With r²SCAN, we obtain for Au$_{12}$Cu$_3$V (#123) a closest Cu–Au contact distance of 2.82 Å, an Au–Au nearest-neighbor distance of 2.83 Å and a closest V–Au contact distance of 2.86 Å. With r2SCAN+rVV10, we obtain for Ni2PtS6 (C2/m) an effective mass of holes at 4° to the a-axis of 0.75 m₀, a hole effective mass along [010] of 1.3 m₀ and a hole eff. mass (4° from ab-plane normal) of 2.1 m₀.